Computed values

a V_O–NH complex near the a-SiO2/a-InGaZnO4 interface (model 2) (3.2 Å into the amorphous InGaZnO4 from interface 1) was studied in HSE06 (remark: one site in one model; shallow levels aren't counted; the passivant doesn't stay bonded at the defect; includes a wider rearrangement of the stack), where its stable charge with the Fermi level at the VBM of amorphous InGaZnO4 equals 2 e and its stable charge with the Fermi level at the CBM of amorphous InGaZnO4 equals 0.00 e.
Within HISS, O-deficient site (V_O) with 2 Cl added, close to the a-Al2O3/a-InGaZnO4 interface (0.6 Å into the amorphous Al2O3 from interface 1) (remark: one site in one model; shallow levels aren't counted) is found to have a stable charge with the Fermi level at the VBM of amorphous InGaZnO4 of 2 e and a stable charge with the Fermi level at the CBM of amorphous InGaZnO4 of 0.00 e.